DFT results

As2 Ba2 Cd1 (space group Ibam, No. 72) / hybrid DFT (HSE06) / calculated least direct gap: 1.42 eV
NaAg2Pr3Br12 (space group P3) / r2SCAN+rVV10 / formation energy: -1.7 eV/atom
strontium hydride (space group Fm-3m, No. 225) / hybrid DFT (HSE06) / calculated least direct gap: 4.03 eV
NaLi2Br3 (space group P-3m1) / PBEsol, Reuss's bound at 300 K / Reuss bulk modulus at 300 K by PBEsol: 22 GPa